First-principles data

monoclinic VRbOBr$_{4}$ [C2, #5] | HSE06 | Hill-averaged shear modulus G$_{H}$: 2.49 GPa | isotropic Young's modulus in the Voigt–Reuss–Hill (VRH) scheme: 6.21 GPa | VRH Poisson's ratio: 0.247 | polycrystalline longitudinal sound velocity: 1.488 km/s | isotropic aggregate V$_{S}$: 0.862 km/s | Debye temperature from elastic constants: 88.42 K
rhombohedral Cu$_{2}$NiSr [R3m, #160] | HSE06 | theoretical VBM–CBM gap: 0.00 eV
tetragonal Sc$_{8}$Si$_{5}$C [I$\bar{4}$, #82] | PET-OMat-S (machine-learned potential) | Debye temperature from elastic constants: 422.4 K
tetragonal Zn$_{3}$AuIr$_{2}$ [P4/mmm, #123] | PET-OMAD-S (machine-learned potential) | E$_{form}$: -0.19 eV atom⁻¹
cubic ordered AgI$_{0.25}$Cl$_{0.75}$ [Pm$\bar{3}$m, #221] | r2SCAN | conduction-band effective mass: 0.26 m₀
rhombohedral InCdScO$_{4}$ [R3m, #160] | PBEsol | lowest ω$_{opt}$(Γ) (< 0 if imaginary): 55.63 cm⁻¹
Be2MgCdSe4 [I-4] | PET-OMat-S (machine-learned potential) (remark: without LO-TO splitting) | top zone-centre optical mode: 487 cm⁻¹
monoclinic InSr$_{2}$SbO$_{6}$ [C2/m, #12] | optB88-vdW | average volume per atom: 14.0 Å³ per atom